PBE+D3(BJ) run on Al2SeTe, atomically thin sheet finished: heat of formation = -0.38 eV/atom
PET-OMat-S (machine-learned potential) run on Co2AgPd in P-6m2, 1 + 1 superlattice finished: volume = 14.0 Å³ per atom
LDA run on AlAs2GaIn2P2 in P1, triclinic, 2/2 superlattice finished: me* = 0.07 mₑ
PBEsol run on CaSr in Pmmn, orthorhombic, 2/2 superlattice finished: mean Sr–neighbor distance (12 nearest neighbors) = 4.047 Å
optB86b-vdW run on AsCo2Mn2Sb in P-4m2, tetragonal, 2/2 superlattice (remark: doubtful: it includes the strain energy of another functional's geometry) finished: heat of formation = -0.10 eV/atom
LDA run on Se2W, atomically thin sheet, 2L, θ = 180°, Se atop Se finished: calculated band gap Eg = 1.45 eV
LDA run on O2W, atomically thin sheet, two monolayers stacked with a 180° twist, oxygen over hollow sites finished: VBM depth below vacuum = 6.49 eV
PBEsol run on alpha-Ti in P63/mmc, hexagonal finished: density = 4.763 g/cm3, ⟨dNN⟩ = 2.840 Å, unit-cell edge length a = 2.897 Å, cell parameter along the c axis = 4.591 Å, mean Ti–neighbor distance (12 nearest neighbors) = 2.869 Å; vs experimental value: density 4.5 g/cm³ (α, hexagonal), a = 2.95 Å (α, hexagonal)